compound & space group & method & result \\
\hline
Ti₂HfSi & Cmcm, #63 & r²SCAN & plasma frequency 3.26 eV; vF,rms 2.90 ×10⁵ m/s; ρ0 × λ 13.8 ×10⁻¹⁶ Ω m²; ωp,min 1.92 eV; maximum plasma energy ħω_p 4.19 eV; ρ × λ (best axis) 8.28 ×10⁻¹⁶ Ω m² \\
In₄AuPt₃Sr₂ & P4̄m2, #115 & r²SCAN & plasma frequency 4.60 eV; vF,rms 6.71 ×10⁵ m/s; ρ0 × λ 16.3 ×10⁻¹⁶ Ω m²; ωp,min 3.56 eV; maximum plasma energy ħω_p 5.04 eV; ρ × λ (best axis) 13.4 ×10⁻¹⁶ Ω m² \\
PtSc & Cmcm, #63 & r²SCAN & plasma frequency 4.93 eV; vF,rms 4.91 ×10⁵ m/s; ρ0 × λ 10.5 ×10⁻¹⁶ Ω m²; ωp,min 3.60 eV; maximum plasma energy ħω_p 5.78 eV; ρ × λ (best axis) 8.10 ×10⁻¹⁶ Ω m² \\
ordered ScMg₁.₅Zn₁.₅ & Pm, #6 & r²SCAN & plasma frequency 4.11 eV; vF,rms 5.23 ×10⁵ m/s; ρ0 × λ 16.2 ×10⁻¹⁶ Ω m²; ωp,min 2.87 eV; maximum plasma energy ħω_p 4.89 eV; ρ × λ (best axis) 11.7 ×10⁻¹⁶ Ω m² \\
LaSrSe₂ & R3̄m, #166 & r²SCAN+rVV10 & plasma frequency 3.71 eV; vF,rms 5.87 ×10⁵ m/s; ρ0 × λ 21.9 ×10⁻¹⁶ Ω m²; ωp,min 3.36 eV; maximum plasma energy ħω_p 3.88 eV; ρ × λ (best axis) 20.5 ×10⁻¹⁶ Ω m² \\
InMgSc & P6̄2m, #189 & r²SCAN & plasma frequency 1.79 eV; vF,rms 4.14 ×10⁵ m/s; ρ0 × λ 65.9 ×10⁻¹⁶ Ω m²; ωp,min 1.51 eV; maximum plasma energy ħω_p 2.25 eV; ρ × λ (best axis) 43.5 ×10⁻¹⁶ Ω m² \\
GaZn₂Pd₄Ca & R3̄m, #166 & r²SCAN & plasma frequency 5.86 eV; vF,rms 7.21 ×10⁵ m/s; ρ0 × λ 11.2 ×10⁻¹⁶ Ω m²; ωp,min 4.87 eV; maximum plasma energy ħω_p 6.29 eV; ρ × λ (best axis) 9.50 ×10⁻¹⁶ Ω m² \\
Sn₂Pd₃ & Ibam, #72 & r²SCAN & plasma frequency 4.74 eV; vF,rms 6.15 ×10⁵ m/s; ρ0 × λ 14.6 ×10⁻¹⁶ Ω m²; ωp,min 4.27 eV; maximum plasma energy ħω_p 5.10 eV; ρ × λ (best axis) 13.2 ×10⁻¹⁶ Ω m² \\
Ni₄CaGe₂ & P4₂/mnm, #136 & r²SCAN & plasma frequency 3.48 eV; vF,rms 3.35 ×10⁵ m/s; ρ0 × λ 15.4 ×10⁻¹⁶ Ω m²; ωp,min 2.67 eV; maximum plasma energy ħω_p 4.69 eV; ρ × λ (best axis) 9.17 ×10⁻¹⁶ Ω m² \\
SnCoMn₂ & Imm2, #44 & r²SCAN & plasma frequency 2.50 eV; vF,rms 2.43 ×10⁵ m/s; ρ0 × λ 21.4 ×10⁻¹⁶ Ω m²; ωp,min 1.29 eV; maximum plasma energy ħω_p 3.30 eV; ρ × λ (best axis) 13.0 ×10⁻¹⁶ Ω m² \\
V6MoMn5 & Immm & r²SCAN & plasma frequency 4.12 eV; vF,rms 4.33 ×10⁵ m/s; ρ0 × λ 13.3 ×10⁻¹⁶ Ω m²; ωp,min 3.96 eV; maximum plasma energy ħω_p 4.39 eV; ρ × λ (best axis) 11.8 ×10⁻¹⁶ Ω m² \\
Mo₃V₁₃ & Amm2, #38 & r²SCAN & plasma frequency 6.30 eV; vF,rms 3.90 ×10⁵ m/s; ρ0 × λ 5.16 ×10⁻¹⁶ Ω m²; ωp,min 6.25 eV; maximum plasma energy ħω_p 6.37 eV; ρ × λ (best axis) 4.96 ×10⁻¹⁶ Ω m² \\
ScY₂P₂ & P4/mbm, #127 & r²SCAN & plasma frequency 2.85 eV; vF,rms 2.94 ×10⁵ m/s; ρ0 × λ 19.0 ×10⁻¹⁶ Ω m²; ωp,min 2.79 eV; maximum plasma energy ħω_p 2.98 eV; ρ × λ (best axis) 15.8 ×10⁻¹⁶ Ω m² \\
RuCr₂Nb₃ & P4/mmm, #123 & r²SCAN & plasma frequency 5.09 eV; vF,rms 5.58 ×10⁵ m/s; ρ0 × λ 11.7 ×10⁻¹⁶ Ω m²; ωp,min 4.50 eV; maximum plasma energy ħω_p 5.36 eV; ρ × λ (best axis) 10.5 ×10⁻¹⁶ Ω m² \\
Ir₅CuS₈ & F4̄3m, #216 & r²SCAN & plasma frequency 1.24 eV; vF,rms 1.62 ×10⁵ m/s; ρ0 × λ 57.2 ×10⁻¹⁶ Ω m²; degree of transport spin polarisation 100 % \\
AlGaZn & Amm2, #38 & r²SCAN & plasma frequency 10.03 eV; vF,rms 13.9 ×10⁵ m/s; ρ0 × λ 7.30 ×10⁻¹⁶ Ω m²; ωp,min 8.97 eV; maximum plasma energy ħω_p 11.46 eV; ρ × λ (best axis) 5.89 ×10⁻¹⁶ Ω m² \\